DFT results

Within GGA-PBEsol, Zn3Pt5 (space group Cmmm) (+2% uniaxial strain along [001]) is found to have a volume of 14 Å³/atom. Within GGA-PBEsol, Mn4GeTe5 (space group R-3m) (remark: not the ground state) is found to have a volume of 23 Å³/atom. Within r2SCAN meta-GGA, NbIr2VO8 (space group Cmm2) is found to have a volume of 11 Å³/atom. In2AlSb2As (space group P3m1) was studied in GGA-PBEsol, where its volume equals 31 Å³/atom.